[a collision-limit estimate on ωB97M-V//PBE0-D3(BJ)] gas-phase reaction [Ti(NHMe)4]2 → 2 Ti(NHMe)4 (remark: not checked against measurements): log10 of an upper bound on the high-pressure rate constant in s⁻¹ (200 °C) = 11.2
[a collision-limit estimate on ωB97M(2)//PBE0-D3(BJ)] gas-phase reaction Hf(OMe)3(OiPr) → Hf(OMe)3 + OiPr (remark: not checked against measurements): log10 of an upper bound on the high-pressure rate constant in s⁻¹ (200 °C) = -33.8, log10 of an upper bound on the high-pressure rate constant in s⁻¹ (300 °C) = -24.2, log10 of an upper bound on the high-pressure rate constant in s⁻¹ (400 °C) = -17.4
[a collision-limit estimate on PBE0-D3(BJ)] gas-phase reaction Nb(iPr)Cl4 → NbCl4 + iPr (remark: not checked against measurements): log10 of an upper bound on the high-pressure rate constant in s⁻¹ (200 °C) = 5.0, log10 of an upper bound on the high-pressure rate constant in s⁻¹ (300 °C) = 7.5, log10 of an upper bound on the high-pressure rate constant in s⁻¹ (400 °C) = 9.2
[a collision-limit estimate on ωB97M-V//PBE0-D3(BJ)] the gas-phase reaction MoCl5I → MoCl5 + I (remark: not checked against measurements; unsure, as CCSD(T) disagrees; at the collision or kT/h limit): log10 of an upper bound on the high-pressure rate constant in s⁻¹ (200 °C) = 13.0
[a collision-limit estimate on ωB97M-V//PBE0-D3(BJ)] the gas-phase reaction P(NH2)3 → P(NH2)2 + NH2 (remark: not checked against measurements): log10 of an upper bound on the high-pressure rate constant in s⁻¹ (200 °C) = -19.6, log10 of an upper bound on the high-pressure rate constant in s⁻¹ (300 °C) = -12.9, log10 of an upper bound on the high-pressure rate constant in s⁻¹ (400 °C) = -8.2
[a collision-limit estimate on r²SCAN-D4//PBE0-D3(BJ)] gas-phase reaction Hf(CF3)(OMe)3 → Hf(OMe)3 + CF3 (remark: not checked against measurements): log10 of an upper bound on the high-pressure rate constant in s⁻¹ (200 °C) = -13.2, log10 of an upper bound on the high-pressure rate constant in s⁻¹ (300 °C) = -7.2, log10 of an upper bound on the high-pressure rate constant in s⁻¹ (400 °C) = -3.0
[a collision-limit estimate on PBE0-D3(BJ)] gas-phase reaction GaH2I → GaHI + H (remark: not checked against measurements): log10 of an upper bound on the high-pressure rate constant in s⁻¹ (200 °C) = -16.9, log10 of an upper bound on the high-pressure rate constant in s⁻¹ (300 °C) = -11.0, log10 of an upper bound on the high-pressure rate constant in s⁻¹ (400 °C) = -6.9
[a collision-limit estimate on PBE0-D3(BJ)] gas-phase reaction ZnMeF → ZnMe + F (remark: not checked against measurements): log10 of an upper bound on the high-pressure rate constant in s⁻¹ (200 °C) = -40.4, log10 of an upper bound on the high-pressure rate constant in s⁻¹ (300 °C) = -30.4, log10 of an upper bound on the high-pressure rate constant in s⁻¹ (400 °C) = -23.4
[a collision-limit estimate on PBE0-D3(BJ)] the gas-phase reaction BiH2(NHtBu) → BiH2 + NHtBu (remark: not checked against measurements): log10 of an upper bound on the high-pressure rate constant in s⁻¹ (200 °C) = -1.4, log10 of an upper bound on the high-pressure rate constant in s⁻¹ (300 °C) = 2.1, log10 of an upper bound on the high-pressure rate constant in s⁻¹ (400 °C) = 4.6
[a collision-limit estimate on r²SCAN-D4//PBE0-D3(BJ)] gas-phase reaction In(OAc)3 → In(OAc)2 + OAc (remark: not checked against measurements): log10 of an upper bound on the high-pressure rate constant in s⁻¹ (200 °C) = -20.7, log10 of an upper bound on the high-pressure rate constant in s⁻¹ (300 °C) = -13.6, log10 of an upper bound on the high-pressure rate constant in s⁻¹ (400 °C) = -8.6
[a collision-limit estimate on ωB97M-V//PBE0-D3(BJ)] gas-phase reaction Si(OH)4 → Si(OH)3 + OH (remark: not checked against measurements): log10 of an upper bound on the high-pressure rate constant in s⁻¹ (200 °C) = -44.7, log10 of an upper bound on the high-pressure rate constant in s⁻¹ (300 °C) = -33.6, log10 of an upper bound on the high-pressure rate constant in s⁻¹ (400 °C) = -25.9
[a collision-limit estimate on ωB97M-V//PBE0-D3(BJ)] the gas-phase reaction Se(OMe)2 → Se(OMe) + OMe (remark: not checked against measurements): log10 of an upper bound on the high-pressure rate constant in s⁻¹ (200 °C) = -6.9, log10 of an upper bound on the high-pressure rate constant in s⁻¹ (300 °C) = -2.4, log10 of an upper bound on the high-pressure rate constant in s⁻¹ (400 °C) = 0.7